Task: estimate the PBEsol result for a neutral Cs vacancy in Cs2PtC2 (P-3m1) (30-atom cell, from the pure elements).
Answer: energy of formation 1.79 eV

Q: What does MACE-MPA-0 (machine-learned potential) give for neutral tantalum on the vanadium site in Ta2VB6 (R-3m, No. 166) (36-atom cell, from the pure elements)?
A: The energy of formation is 0.08 eV.

Q: What does PBE give for the neutral carbon interstitial in CuAlCr4S8 (F-43m, No. 216) (28-atom cell, from the pure elements)?
A: The energy of formation is 3.46 eV.

Q: What does PBE give for a neutral tin monovacancy in zinc-blende SiSn (32-atom cell, Sn-rich) (remark: doubtful: it includes the strain energy of another functional's geometry)?
A: The energy of formation is 2.80 eV.

Q: What does PET-MAD-S 1.6 (machine-learned potential) give for a neutral Al vacancy in Al2SbBi (P-4m2) (32-atom cell, from the pure elements)?
A: The energy of formation is 2.25 eV.

Q: What does PET-OMat-S (machine-learned potential) give for a neutral tin monovacancy in Fe3Sn (Fm-3m, No. 225) (32-atom cell, Sn-rich)?
A: The energy of formation is 0.35 eV.

Q: What does r2SCAN+D3(BJ)-ATM give for neutral interstitial lanthanum in Ce2LaO3 (P-3m1, No. 164) (24-atom cell, from the pure elements) (remark: doubtful: it includes the strain energy of another functional's geometry)?
A: The energy of formation is 9.39 eV.

Q: What does PBEsol give for a neutral indium monovacancy in indium monoantimonide-I (32-atom cell, In-rich)?
A: The energy of formation is 2.32 eV.